- 4H-SiC, Ca substituting for C (Ca_{C}), 4H polytype, hexagonal (h) C site, charge +3, 1 unpaired electron, Ca relaxed off the site, no free-carrier scattering, averaged over directions: r2SCAN + T-matrix and Boltzmann transport (remark: this method missed its lab check on dopants that give free carriers; the defect's scattering is probably a little low; leaves out scattering by the defect's spin or reorientation; may not be converged in the phonon mesh; rough, as its electronic state depends on the k-points) lattice thermal conductivity at 300 K (1e17 defects/cm³) 426 W/(m K), lattice thermal conductivity at 300 K (1e18 defects/cm³) 405 W/(m K), lattice thermal conductivity at 300 K (1e19 defects/cm³) 304 W/(m K), lattice thermal conductivity at 300 K (1e20 defects/cm³) 134 W/(m K)